DFT results

Q: What does r2SCAN meta-GGA give for Fe₅Co₃Pt₂ (space group No. 123)?
A: The net moment is 2.17 μB/atom.

Task: estimate the GGA-PBEsol result for Ni₈Sb (space group No. 139).
Answer: net moment 0.20 μB/atom

Task: estimate the DFT-LDA result for a (110) surface slab of Mg₂Sc₃Ni₂ (thickness ≈ 11 Å, indices referred to the ordered cell, In substituted for the outermost Mg).
Answer: net moment 0.00 μB/atom

Q: What does HISS give for a (100) slab of Rb₄IrO₄ (space group No. 87) (12.2 Å thick layer) (remark: not the ground state)?
A: The net moment is 0.33 μB/atom.

Q: What does PBEsol+SOC give for a (110) slab of TiVAl₂ (space group No. 123) (3.8 Å thick layer)?
A: The net moment is 0.17 μB/atom.

Task: estimate the TM result for Nb₂VS₆ (space group No. 162).
Answer: net moment 0.19 μB/atom

Q: What does DFT-LDA give for a nanosheet of Cr₂Se₂ClI (space group No. 25) (layer count 1)?
A: The net moment is 1.00 μB/atom.

Q: What does GGA-PBEsol give for the (001) surface of Co2Ni3Al2 (space group C2/m) (11.2 Å film)?
A: The net moment is 0.50 μB/atom.

Task: estimate the r²SCAN+D3(BJ) result for MgVI₄ (space group No. 10).
Answer: net moment 0.50 μB/atom

Task: estimate the GGA-PBEsol result for Ni10Au2In3Co (space group Pmmm).
Answer: net moment 0.30 μB/atom

Q: What does r2SCAN meta-GGA give for Zr₄VCN₄ (space group No. 107)?
A: The net moment is 0.22 μB/atom.

Q: What does DFT-LDA give for a (0001) surface slab of Ru₄Co (~11 Å thick ({111} of the parent cubic lattice), outermost Ru replaced by Ir)?
A: The net moment is 0.07 μB/atom.